DFT results

## the reaction CH3CHCHCH2* → CH2CHCHCH2* + H* on Mo(110)
rev-vdW-DF2 results
remark: not checked against measurements
ΔE_rxn (species adsorbed separately): -0.53 eV

## reaction Ru(EtCp)* + O* → Ru(cyclo[C(CHCH3)CHCHCHCH])* + OH* on Ru(0001)
optB88-vdW//rev-vdW-DF2 results
remark: this method puts whole depositions too far uphill
ΔE_rxn (species adsorbed separately): 0.78 eV